* LiIrSn4 (space group Fmmm), Au substituting for Li, 1 in 4: HSE06 density of electronic states g(E) within roughly 0.4 eV on either side of the Fermi level 0.197 states/eV per atom
* Ga5Al7 (space group C2/m), neutral Ga vacancy (next to 8 Al and 4 Ga), 36-atom cell: LDA density of electronic states g(E) within roughly 0.4 eV on either side of the Fermi level 0.406 states/eV per atom
* TiNbCo6 (space group Fm-3m), neutral H interstitial, 32-atom cell: r2SCAN density of electronic states g(E) within roughly 0.4 eV on either side of the Fermi level 0.902 states/eV per atom
* AlCaOY2 (space group P4/mmm), neutral yttrium on the aluminum site, 30-atom simulation cell: optPBE-vdW density of electronic states g(E) within roughly 0.4 eV on either side of the Fermi level 0.675 states/eV per atom
* Ta6Ni7 (space group R-3m): r2SCAN+rVV10 density of electronic states g(E) within roughly 0.4 eV on either side of the Fermi level 0.959 states/eV per atom
* AuIn4Rh5 (space group P4/mmm): N12 density of electronic states g(E) within roughly 0.4 eV on either side of the Fermi level 0.549 states/eV per atom
* B2Ta3 (space group P4/mbm): PBEsol density of electronic states g(E) within roughly 0.4 eV on either side of the Fermi level 0.280 states/eV per atom
* CdF6LiRb2 (space group Fm-3m), lithium-site magnesium, on 1 of 4 sublattice sites: HSE12 density of electronic states g(E) within roughly 0.4 eV on either side of the Fermi level 0.264 states/eV per atom